1. SrTiO3 (perovskite, 4 f.u. cell, 1 Zr in place of Ti), (111) film at +2% biaxial strain, space group P1, pseudocubic axes a ≤ b ≤ c: LDA (remark: not checked against measurements; for one orientation of the dopants) a 3.930 Å, lattice parameter b 3.933 Å, unit-cell dimension c 3.963 Å, cell volume per formula unit 61.21 Å3, average cation–anion–cation bond angle between linked octahedra 164.9 deg, largest deviation of α, β or γ from 90° 1.6 deg